First-principles data

With DD-r²SCAN, we obtain for the point defect Ta$_{i}$ in wurtzite GaN (P6$_3$mc, hexagonal) (net magnetization 1 μB (q = +2), 0 μB (q = +1), metastable geometry for q = +1) (remark: the same atoms are lower as another defect; a lower electronic state was found; such barriers missed their lab check, and real ones can be far lower) a Marcus capture barrier (electron capture at charge +2) of 0.08 eV. Calculations on N$_{O}$–Ta$_{Hf}$ in monoclinic HfO$_2$ (O site with 4 Hf ligands, mean bond length 2.20 Å, net spin moment 1 μB when the charge is +1 and 0 μB when it is 0, metastable geometry at charge +1) with HSE06 (remark: one charge is never the lowest (negative U); the host also self-traps holes; such barriers missed their lab check, and real ones can be far lower) yield a Marcus capture barrier (hole capture at charge 0) of 0.00 eV. Calculations on N$_{Si}$–C$_{i}$ in diamond cubic Si (Fd$\bar{3}$m, cubic) (total spin moment of 0 μB in the +1 charge state and 1 μB in the 0 charge state) with HSE06 (remark: other motions may carry the capture; the carrier changes its orbital on the way; such barriers missed their lab check, and real ones can be far lower) yield a Marcus capture barrier (electron capture at charge +1) of 0.30 eV. With DD-r²SCAN, we obtain for the point defect Pt$_{Si}$ in 3C-SiC (total spin moment of 0 μB in the +2 charge state and 1 μB in the +1 charge state) (remark: the same atoms are lower as another defect; the carrier changes its orbital on the way; such barriers missed their lab check, and real ones can be far lower) a Marcus capture barrier (electron capture at charge +2) of 1.96 eV, a classical capture barrier from the configuration-coordinate curves (hole capture at charge +1) of 0.31 eV and a Marcus capture barrier (hole capture at charge +1) of 0.26 eV.